First-principles data

* wurtzite Ga0.75Sc0.25N with O on 12.5% of the anion sites and compensating vacancies on 4.17% of the cation sites, stress-free, one quasi-random Ga34Sc12N42O6 cell, single domain: PBEsol (remark: the same calculation in r2SCAN+rVV10 missed its lab check) piezoelectric charge constant d33 9.4 pm/V, piezoelectric charge constant d31 -3.5 pm/V, piezoelectric charge constant d15 -3.3 pm/V, thin-film piezoelectric coefficient d33,f along c, substrate-clamped 6.32 pm/V
* fluorinated m-HfO2 (001) surface, bridging F density 7.6 nm⁻², following replacement of 1.9 O nm⁻² at 2 F per O, 1.05 nm² supercell: r2SCAN+rVV10 (remark: the starting surface has a lower form) number of severed backbonds in the slab cell 0.0
* diamond cubic silicon in Fd-3m, substitutional Bi dopant next to interstitial H (Bi_Si–H_i), minimum-energy configuration at every charge state: HSE06 minimum principal component of the elastic dipole tensor for q = 0 (positive = expansive) 9.4 eV, P2 (q = 0), elastic dipole tensor eigenvalue with P1 ≤ P2 ≤ P3 (positive for expansion) 9.4 eV, largest principal value of the elastic dipole tensor in charge state 0 (positive for lattice expansion) 11.5 eV
* As2Se3 (arsenic selenide) in C2/m, Br incorporated on the Se sublattice (BrSe), 4i lattice site, nearest-neighbour shell of 3 As atoms, mean separation 2.62 Å: r2SCAN+rVV10 shortest Br–As bond length, q = +1 2.74 Å, Δr(Br) from the lattice site, q = +1 0.08 Å, shortest Br–As bond length, q = -1 2.59 Å, Δr(Br) from the lattice site, q = -1 0.40 Å
* bare CoSi2(111), ending in a Si-Co-Si trilayer, intact adsorbed pyridine, coverage 0.91 per nm²: r2SCAN on r2SCAN+rVV10 geometries work function with the adsorbate present 3.56 eV
* gaseous Zr(SH)3, name: tris(sulfanyl)zirconium: ωB97M-V//ωB97X-D3(BJ) S 3p contribution to the orbital occupied by the extra electron in the rearranged anion 82 %, Zr 4d contribution to the orbital occupied by the extra electron in the rearranged anion 16 %, RMS radius of the excess-electron orbital in the rearranged anion 1.5 Å
* aqueous-phase [CoCl(OH)(H2O)4]+, singlet state, octahedral geometry: ωB97M-V/SMD//B3LYP-D4 with no outer waters (remark: a closed shell was kept, though an open one is lower; a species may have a lower form) Co-Cl bond order (Wiberg) 0.54, Wiberg bond index (WBI) between Co and the hydroxo ligand 0.60, min. Co–O(aqua) Wiberg bond order (WBO) 0.23, largest Co–O(water) Wiberg bond index 0.33
* gas-phase dissociation GaMe2(acac)⁺ → GaMe2⁺ + acac, acac: acetylacetonato: ωB97M-V//ωB97X-D3(BJ) (remark: not checked against measurements) ΔE_diss(0 K) 2.36 eV
* Co (cobalt) in Fm-3m, free-standing (110) slab, 0.49 nm thick,, 4-atomic-layer film with current flowing along [1-10] at 300 K: r2SCAN on rescaled PBEsol geometries (remark: not checked against measurements) ballistic conductance normalised to width 8.80 G₀/nm, ballistic electrical conductance divided by cross-section area 1.37 ×10¹⁵ S/m², ballistic conductance per area normalized to the bulk value 1.06, conductivity relative to bulk at the same constant relaxation time 0.945, percentage of ballistic conductance carried by majority-spin electrons 48 %
* an extra Pd atom in amorphous Ti37Al27C36, relaxed from the largest voids, mean over sites: RPBE on r2SCAN geometries (remark: the same calculation in r2SCAN missed its lab check; a learned potential made the glass; single hops understate the barrier to diffusion) energy barrier of the most facile single hop 0.65 eV, saddle-point energy of the lowest-barrier hop relative to bulk Pd -0.24 eV
* diamond-cubic germanium in Fd-3m, monovacancy next to interstitial F (V_Ge–F_i), at the measured lattice, charge -2, spin 1/2, about C1 symmetry, nucleus: Ge with 4 Ge at 2.45 to 2.46 Å, 2.46 Å from the atom with the most spin: HSE06 (remark: probably depends on the cell's size; sensitive to the k-mesh; the isotropic part lacks core polarization) ⁷³Ge hyperfine principal value A1 (ordered by increasing magnitude) -9.55 MHz, principal HFCC A(⁷³Ge), intermediate in magnitude -10.2 MHz, principal component of A(⁷³Ge) with the largest absolute value -15.9 MHz
* Σ17 (530)[001] symmetric tilt boundary in bcc molybdenum containing zinc impurities, occupying Mo lattice sites, 1.15 solutes per nm²: PBEsol + Landauer transport (remark: the same calculation in r2SCAN missed its lab check on pure metals' clean boundaries; may not be converged) added area-specific resistance vs. the undoped boundary -0.025 fΩ m², specific resistance 0.786 fΩ m², average reflection probability R 49.3 %, G/A (Landauer) 0.6271 ×10¹⁵ S/m²
* beta-Ga2O3 in C2/m, Pt on Ga's site, on the 4i site with 6 O neighbours at a mean 2.00 Å: r2SCAN with HSE06 band edges (remark: spin-orbit coupling matters here, and is left out; less sure for a partly filled d or f shell; the carriers may be the host's own; a charge may not be stable; the host's gap may be too narrow) trap level Et − Ev (2+/+) 0.55 eV, trap depth Ec − Et (2+/+) 3.64 eV
* amorphous BN with sp² bonding, reaction B-N + NH3 → B-NH2 + H-N of one molecule with one B-N bond, one bond chosen for a low-lying TS, d(B–N) = 1.48 Å, ∠B–N–B = 102° and 143° from this bond, 3 N on the attacked B, 3 B on the leaving N: r2SCAN+rVV10 (remark: the glass is a bond-switching model; the highest of 2 saddles) computed Γ-point band gap of the cell at the transition state 2.69 eV
* Ir(CO)3(NO) → Ir(CO)3 + NO (gas phase): r2SCAN-D4//ωB97X-D3(BJ) (remark: not checked against measurements) BDE at 0 K 2.38 eV
* isolated Se⁰–In⁰ atom pair, lowest electronic state found, head-on collision, vs. center-of-mass energy: scalar-relativistic r2SCAN (remark: not checked against measurements) distance of closest approach at 1 eV 1.852 Å, distance of closest approach at 3 eV 1.777 Å, distance of closest approach at 10 eV 1.618 Å, distance of closest approach at 30 eV 1.403 Å, distance of closest approach at 100 eV 1.134 Å, distance of closest approach at 300 eV 0.903 Å